Task: estimate the r2SCAN result for a (001)-oriented surface of monostrontium ruthenate (SrRuO3) (Pnma) (outermost layer 2 O, subsurface O).
Answer: E_vac − E_F 4.33 eV
In the lab, SrRuO3 (perovskite, Pnma) shows a work function of 5.2 eV.

Q: What does r2SCAN give for SrAg2(011) surface (Imma) (outermost layer Ag, subsurface SrAg)?
A: The E_vac − E_F is 3.28 eV.

Task: estimate the r2SCAN result for the (010) surface of LaPdIn4 (Cmcm) (ending in 2 In over In).
Answer: E_vac − E_F 4.06 eV

Q: What does r2SCAN give for DyCoGa5(001) surface (P4/mmm) (outermost layer DyGa, subsurface 2 Ga)?
A: The E_vac − E_F is 3.44 eV.

Q: What does r2SCAN give for Hf3ZrBN3(100) surface (Pm-3m) (outermost layer HfZrN2, subsurface Hf2BN)?
A: The E_vac − E_F is 2.25 eV.

Q: What does r2SCAN give for the (101) surface of VH2 (I4/mmm) (ending in H over V)?
A: The E_vac − E_F is 4.30 eV.

Task: estimate the r2SCAN result for AlTi7N8(100) surface (Fm-3m) (outermost layer Ti4N4, subsurface AlTi3N4).
Answer: E_vac − E_F 2.64 eV

Q: What does r2SCAN+rVV10 give for delta-germanium disulphide(112) surface (I41/acd) (outermost layer 0.5 S (out of 5 S), subsurface Ge, 4.5 S (out of 5 S) and 3 S)?
A: The E_vac − E_F is 6.32 eV.

Q: What does r2SCAN give for PrCuCd(11-21) surface (P-62m) (outermost layer CuCd, subsurface Pr)?
A: The E_vac − E_F is 3.70 eV.

Q: What does r2SCAN give for Y3Pt2Ga9(011) surface (Immm) (outermost layer Ga, subsurface Y)?
A: The E_vac − E_F is 3.76 eV.

Task: estimate the r2SCAN result for ScNi4Sn(100) surface (F-43m) (outermost layer 2 Ni, subsurface Sn).
Answer: E_vac − E_F 4.38 eV

Task: estimate the r2SCAN result for Ca2Zn6Ga(0001) surface (P-3m1) (outermost layer half a plane of Ga, subsurface Ca).
Answer: E_vac − E_F 2.49 eV